DFT results

[r2SCAN+rVV10] amorphous SiO2 with an areal OH density of 4.1 groups/nm², reaction O-SiCl3* + H2O → O-SiCl2(OH)* + HCl (co-reactant's ligand exchange; following O-H* + SiCl4 → O-SiCl3* + HCl; the grafted Si is bonded to one O of the surface), 1.45 nm² cell (remark: one patch of a glass that a learned potential made): Bader charge of the reacting Si atom at the transition state = 3.16 e, Bader charge of the reacting Cl atom at the transition state = -0.70 e
[r2SCAN+rVV10] otherwise H-terminated 4H-SiC(000-1) with bilayer steps, reaction Cl* + H* → HCl(g) (recombinative desorption) at an atom of a step's edge and the lower terrace's nearest (Si-Cl and C-H), 2.62 nm² cell (remark: the saddle may be that of another motion): Bader charge of the reacting Si atom at the transition state = 2.24 e, Bader charge of the reacting C atom at the transition state = -2.34 e, Bader charge of the reacting H atom at the transition state = 0.30 e, Bader charge of the reacting Cl atom at the transition state = -0.38 e
[r2SCAN+rVV10] bare beta-Si3N4(0001), reaction HfCl3* → HfCl2* + Cl* (further dissociation; following HfCl4 → HfCl3* + Cl*; the grafted Hf is bonded to three N of the surface), 1.50 nm² cell: Bader charge of the reacting Si atom at the transition state = 3.15 e, Bader charge of the reacting N atom at the transition state = -2.39 e, Bader charge of the reacting Hf atom at the transition state = 2.42 e, Bader charge of the reacting Cl atom at the transition state = -0.77 e
[r2SCAN+rVV10] amorphous Si2N2O slab bearing NH2 (1.7 nm⁻²), OH (3.4 nm⁻²) and NH (3.4 nm⁻²), reaction PH3 → PH2* + H* (with the H going to the surface's N or O, opening one of the surface's Si-N bonds), 1.18 nm² cell (remark: one patch of a glass that a learned potential made; the slab has a lower form): Bader charge of the reacting Si atom at the transition state = 3.23 e, Bader charge of the reacting N atom at the transition state = -1.70 e, Bader charge of the reacting P atom at the transition state = 0.44 e, Bader charge of the reacting H atom at the transition state = 0.44 e
[r2SCAN+rVV10] hydroxyl-terminated α-Al2O3(0001), 15.3 bridging OH per nm², reaction O-H* + O-Si(OEt)3* → (O)2Si(OEt)2* + EtOH (later ligand exchange; following O-H* + Si(OEt)4 → O-Si(OEt)3* + EtOH; the grafted Si is bonded to one O of the surface), 1.37 nm² cell: Bader charge of the reacting Si atom at the transition state = 3.32 e
[r2SCAN+rVV10] Ru(0001) clean surface, reaction F* + SiF3* → SiF4 (ligand's removal by a reducing agent's fragment; following SiF4 → SiF3* + F*; the grafted Si is bonded to three Ru of the surface), 1.01 nm² cell: Bader charge of the reacting Si atom at the transition state = 2.49 e
[r2SCAN+rVV10] amorphous Ta2O5 with 4.7 OH per nm², reaction O-[C3H9Si]* + MoO2Cl2 → O-MoOCl2(O[C3H9Si])* at a full inhibitor layer of (dimethylamino)trimethylsilane (bound by SiMe3(NMe2) + H* → SiC3H9* + C2H7N; 3.9 per nm²), less one molecule per cell,, 1.27 nm² cell (remark: one patch of a glass that a learned potential made; the slab has a lower form): Bader charge of the reacting Si atom at the transition state = 2.97 e, Bader charge of the reacting Mo atom at the transition state = 2.54 e
[r2SCAN+rVV10] clean W(110) surface, reaction C5H13O2Si* + H2O → C5H14O2Si + OH* at a full inhibitor layer of trimethoxy(propyl)silane (bound by Si(nPr)(OMe)3 → SiC5H13O2* + CH2O* + ½ H2; 2.0 per nm²), 1.48 nm² cell (remark: the reference surface relaxed to a lower form): Bader charge of the reacting Si atom at the transition state = 1.91 e, Bader charge of the reacting H atom at the transition state = 0.19 e
[r2SCAN+rVV10] bare (001) face of TiSi2 in the C54 structure (Strukturbericht notation), reaction Hf(NMe2)4 → Hf(NMe2)3* + NMe2* (Hf(NMe2)4 = tetrakis(dimethylamido)hafnium) at a full inhibitor layer of (dimethylamino)trimethylsilane (bound by SiMe3(NMe2) → SiC3H9* + C2H6N*; 1.3 per nm²), less one molecule per cell,, 1.57 nm² cell (remark: the slab has a lower form): Bader charge of the reacting Si atom at the transition state = -0.91 e, Bader charge of the reacting Hf atom at the transition state = 2.10 e, Bader charge of the reacting N atom at the transition state = -1.22 e
[r2SCAN+rVV10] a-HfO2 slab with 6.7 surface OH per nm², reaction O-[C5H13O2Si]* + MoO2Cl2 → O-MoOCl2(O[C5H13O2Si])* at a full inhibitor layer of trimethoxy(propyl)silane (bound by Si(nPr)(OMe)3 + H* → SiC5H13O2* + CH4O; 2.5 per nm²), 1.19 nm² cell (remark: an unconfirmed saddle; one patch of a glass that a learned potential made): Bader charge of the reacting Si atom at the transition state = 3.19 e, Bader charge of the reacting Mo atom at the transition state = 2.58 e